First-principles data

formula & system & functional & remark & change in adsorption energy from the clean surface (positive if weaker) [eV] \\
\hline
Al(CH$_{3}$)$_{2}$Cl/NiAl(110) (Al/Ni termination, Cp precoverage 3.7 nm⁻²) & A = 1.64 nm² & RPBE//rev-vdW-DF2 & the same calculation in rev-vdW-DF2 missed its lab check on clean surfaces; the clean surface's cell may differ in width; it binds differently on the clean surface & 0.33 \\
SiH2Cl2 adsorbed on Ni/Si-terminated NiSi(111) precovered with 1.9 (EtCp) per nm² & 1.54 nm² cell & rev-vdW-DF2 & this method missed its lab check on clean surfaces; an adsorbed state may be short-lived; the clean surface's cell may differ in width & -0.06 \\
Al(CH$_{3}$)$_{3}$(ads) on (Al,Co)-terminated CoAl(110) with CH$_{2}$CHCH$_{2}$(ads) already present at 3.3 nm⁻² & A = 0.91 nm² & optB88-vdW//rev-vdW-DF2 & the same calculation in rev-vdW-DF2 missed its lab check on clean surfaces; an adsorbed state may be short-lived; it may split as it lands & 0.31 \\
atomic H adsorbed on Mo(321) precovered with 1.2 C6H6 per nm² & 1.67 nm² cell & rev-vdW-DF2 & this method missed its lab check on clean surfaces; the clean surface's cell may differ in width & -0.04 \\
Rh(CH$_{2}$CHCH$_{2}$)$_{3}$ on Rh(211) with 11.2 preadsorbed H atoms per nm² & A = 1.78 nm² & optB88-vdW//rev-vdW-DF2 & the same calculation in rev-vdW-DF2 missed its lab check on clean surfaces; an adsorbed state may be short-lived; it may split as it lands & 1.94 \\
CH3 adsorbed on Al-terminated RuAl(100) precovered with 2.5 (EtCp) per nm² & 1.61 nm² cell & r²SCAN+rVV10//rev-vdW-DF2 & the same calculation in rev-vdW-DF2 missed its lab check on clean surfaces; the layer rearranges into a higher form than its reference, and a lower one may exist; the search may have missed a lower arrangement of the layer; the clean surface's cell may differ in width & 0.43 \\
SiH$_{3}$N(CH$_{3}$)$_{2}$ on the CH$_{2}$CHCH$_{2}$-modified CoSi$_{2}$(111) slab (silicon termination, initial CH$_{2}$CHCH$_{2}$ surface density 6.3 per nm²) & A = 1.12 nm² & optB88-vdW//rev-vdW-DF2 & the same calculation in rev-vdW-DF2 missed its lab check on clean surfaces; the surface itself rearranges; the search may have missed a lower arrangement of the layer; it binds differently on the clean surface & 0.47 \\
chd adsorbed on Ru(0001) precovered with 1.3 PhEt per nm² & 1.59 nm² cell, PhEt: ethylbenzene, chd: 1,3-cyclohexadiene & rev-vdW-DF2 & this method missed its lab check on clean surfaces; the clean surface's cell may differ in width & 0.45 \\
WOF3 adsorbed on Si-terminated tetragonal WSi2(112) precovered with 12.1 O per nm² & 1.24 nm² cell & r²SCAN+rVV10//rev-vdW-DF2 & the same calculation in rev-vdW-DF2 missed its lab check on clean surfaces; the surface itself rearranges; the layer rearranges into a higher form than its reference, and a lower one may exist; an adsorbed state may be short-lived; may include a further rebuilding of the surface & 1.25 \\
MoO$_{2}$Cl$_{2}$ adsorbed on the Si-terminated Mo$_{3}$Si(110) surface precovered with 17.7 Si atoms/nm² & A = 1.35 nm² & RPBE//rev-vdW-DF2 & the same calculation in rev-vdW-DF2 missed its lab check on clean surfaces; the surface itself rearranges; the layer rearranges into a higher form than its reference, and a lower one may exist; an adsorbed state may be short-lived; it may split as it lands; the search may have missed a lower arrangement of the layer & -0.07 \\
CH$_{2}$CH$_{2}$I adsorbed on a (111) iridium surface already carrying 3.1 acetylacetonate groups per square nanometer & 1.61 nm² cell, acac: acetylacetonate & optB88-vdW//rev-vdW-DF2 & the same calculation in rev-vdW-DF2 missed its lab check on clean surfaces; the layer rearranges into a higher form than its reference, and a lower one may exist; an adsorbed state may be short-lived; the layer has a lower arrangement that the search missed; the search may have missed a lower arrangement of the layer; the clean surface's cell may differ in width & 0.72 \\
SiH$_{2}$Cl on Co/Si-terminated CoSi(100) with 0.6 iPr-dad nm⁻² preadsorbed & 1.56 nm² cell, iPr-dad: 1,4-diisopropyl-1,4-diazabutadiene & RPBE//rev-vdW-DF2 & the same calculation in rev-vdW-DF2 missed its lab check on clean surfaces; the clean surface's cell may differ in width & 0.01 \\
SiHCl$_{3}$* on CsCl-structured RuSi(110), Ru/Si-terminated, precovered with 14.4 Si nm⁻² & A = 0.97 nm² & r²SCAN+rVV10//rev-vdW-DF2 & the same calculation in rev-vdW-DF2 missed its lab check on clean surfaces; an adsorbed state may be short-lived; it may split as it lands; it binds differently on the clean surface & 0.10 \\
SiH$_{2}$I$_{2}$ adsorbed at 1.8 C$_{6}$H$_{6}$ nm⁻² precoverage on the Si-terminated tetragonal MoSi$_{2}$(112) surface & A = 1.65 nm² & rev-vdW-DF2 & this method missed its lab check on clean surfaces; the clean surface's cell may differ in width & -0.06 \\
TaCl$_{5}$ adsorbed on the Si-terminated TaSi$_{2}$(10$\bar{1}$2) surface precovered with 11.8 Si atoms/nm² & A = 1.53 nm² & rev-vdW-DF2 & this method missed its lab check on clean surfaces; a ligand has nearly left the adsorbed molecule; the clean surface was searched harder than the layer & 0.56 \\
H2 adsorbed on Si-terminated PtSi(011) (axes b < a < c) precovered with 5.1 H per nm² & 1.58 nm² cell & r²SCAN+rVV10//rev-vdW-DF2 & the same calculation in rev-vdW-DF2 missed its lab check on clean surfaces; an adsorbed state may be short-lived & -0.01 \\
SiH3SiHSiH3 adsorbed on Si-terminated IrSi(011) (axes b < a < c) precovered with 5.1 F per nm² & 1.57 nm² cell & optB88-vdW//rev-vdW-DF2 & the same calculation in rev-vdW-DF2 missed its lab check on clean surfaces; a bond is so stretched that an adsorbate may be little more than its pieces; an adsorbed state may be short-lived; an adsorbate has partly split & 0.22 \\
AlI$_{3}$ adsorbed on an aluminum-terminated Al$_{3}$Ta(110) slab precovered with 15.1 fluorine atoms per nm² & A = 1.4 nm² & r²SCAN+rVV10//rev-vdW-DF2 & the same calculation in rev-vdW-DF2 missed its lab check on clean surfaces; the surface itself rearranges; the layer rearranges into a lower form than its reference; it may split as it lands; the layer has a lower arrangement that the search missed; the search may have missed a lower arrangement of the layer; may include a further rebuilding of the surface; it binds differently on the clean surface & 1.97 \\
Si$_{2}$Cl$_{6}$ on Si-terminated C54 TiSi$_{2}$(111) with preadsorbed C$_{6}$H$_{6}$ (1.7 nm⁻²) & A = 1.82 nm² & optB88-vdW//rev-vdW-DF2 & the same calculation in rev-vdW-DF2 missed its lab check on clean surfaces; the clean surface's cell may differ in width & -0.35 \\
AlH(CH$_{3}$)$_{2}$(ads) on (Al,Ir)-terminated IrAl(110) with PF$_{3}$(ads) already present at 2.9 nm⁻² & A = 1.02 nm² & optB88-vdW//rev-vdW-DF2 & the same calculation in rev-vdW-DF2 missed its lab check on clean surfaces; a bond is so stretched that an adsorbate may be little more than its pieces; it may split as it lands & 0.15 \\
RhCl adsorbed on Si-terminated MnP-type RhSi(011) (axes b < a < c) precovered with 7.6 Cl per nm² & 1.58 nm² cell & rev-vdW-DF2 & this method missed its lab check on clean surfaces; the surface itself rearranges; the layer rearranges into a higher form than its reference, and a lower one may exist; an adsorbed state may be short-lived & 0.92 \\
Ti(CH3NCH2)(N(CH3)2) adsorbed on Al-terminated Al3Ti(110) precovered with 8.6 C per nm² & A = 1.4 nm² & r²SCAN+rVV10//rev-vdW-DF2 & the same calculation in rev-vdW-DF2 missed its lab check on clean surfaces; the surface itself rearranges; the layer rearranges into a higher form than its reference, and a lower one may exist; may include the slab's own magnetism; the program warned about an electronic state; the layer has a lower arrangement that the search missed; may include a further rebuilding of the surface & -1.49 \\